{"formula": "yttrium tin telluride (YSn2Te4)", "sg": "No. 63", "xc": "r2SCAN+rVV10", "λ at the reflectance dip [nm]": 510, "reflectance at the dip minimum [%]": 45}
{"formula": "intermetallic La2CuAu3Ga4", "sg": "No. 115", "xc": "r2SCAN", "λ at the reflectance dip [nm]": 410, "reflectance at the dip minimum [%]": 37}